HfZr5Au2Ag (space group Fmm2), (100) surface, 4.6 Å film / r²SCAN / ⟨dNN⟩ 2.823 Å / z_max − z_min of the slab's atomic positions 3.108 Å / shortest nearest-neighbor distance 2.803 Å
Pt3Ge2 (space group Cmcm), (100) surface, 7.1 Å film / GGA-PBE / ⟨dNN⟩ 2.509 Å / z_max − z_min of the slab's atomic positions 5.258 Å / shortest nearest-neighbor distance 2.455 Å